{"formula": "vacuum-separated HfO₂ (001) slab containing 6 cation planes and constructed from the tetragonal structure (space group P42/nmc)", "case": "indexed on a 3.6 × 3.6 × 5.2 Å cell, with 2 NH3 taken up on each face per 25 Å² cell", "xc": "r²SCAN on r²SCAN+rVV10 geometries", "remark": "not checked against measurements", "energy of the crystal that it was cut from relative to the bulk monoclinic (P21/c) phase [meV per cation]": 147.5}
{"formula": "a free-standing (011) film of 8 cation layers cut from polar orthorhombic (Pca21) ZrO2", "case": "polar axis c, with 3 × (O replaced by NH) on each face per 38 Å² cell", "xc": "one-shot HSE06 on r²SCAN+rVV10 orbitals and geometries", "remark": "not checked against measurements", "energy of the crystal that it was cut from relative to the bulk monoclinic (P21/c) phase [meV per cation]": 62.4}
{"formula": "a free-standing (111) film of 5 cation layers cut from polar orthorhombic (Pca21) Hf0.5Zr0.5O2", "case": "polar axis c, Hf and Zr in alternate planes, with 1 HCl taken up on each face per 45 Å² cell", "xc": "r²SCAN on r²SCAN+rVV10 geometries", "remark": "not checked against measurements", "energy of the crystal that it was cut from relative to the bulk monoclinic (P21/c) phase [meV per cation]": 54.6}